{"compound": "TaCuAu4", "space_group": "P4/mmm", "method": "r2SCAN", "mean interband ε2 from 800 to 2500 nm": 46}